Computed values

Ta4CoP [P4/mcc], (101) surface, 7.7 Å film by r2SCAN+rVV10 -> WF 4.33 eV
rhombohedral CoPtGe4 (11-20) surface [R-3m, #166], 8.1 Å film by DFT (PBEsol) -> WF 4.85 eV
tetragonal WTi3C4 (100) surface [I4/mmm, #139], 6.4 Å film by HSE06 hybrid DFT -> WF 3.71 eV
orthorhombic LaYCo2 (010) surface [Amm2, #38], 6.0 Å film by DFT (PBEsol) -> WF 3.21 eV
NiAu2Zn2, (001)-oriented film, about 11 Å thick (on the ordered crystal's own axes) by optB86b-vdW -> WF 4.58 eV
monoclinic Ru2Si (100) surface [C2/m, #12], 14.6 Å film by r2SCAN meta-GGA -> WF 4.08 eV
tetragonal TiTaMo2 (110) surface [P4mm, #99], 4.4 Å film by r2SCAN meta-GGA -> WF 4.48 eV
TaRh2Al [P4/mmm], (110) surface, 4.1 Å film by BEEF-vdW -> WF 4.62 eV
rhombohedral NbAu2Ag (11-20) surface [R3m, #160], 4.4 Å film by r2SCAN meta-GGA -> WF 4.50 eV
monoclinic CoNiInSb (100) surface [P2_1, #4], 14.6 Å film by r2SCAN meta-GGA -> WF 4.44 eV
V9Ir [C2/m], (010) surface, 4.2 Å film by r2SCAN meta-GGA -> WF 4.70 eV
BaAuSn [Imm2], (100) surface, 7.4 Å film by r2SCAN+SOC -> WF 3.04 eV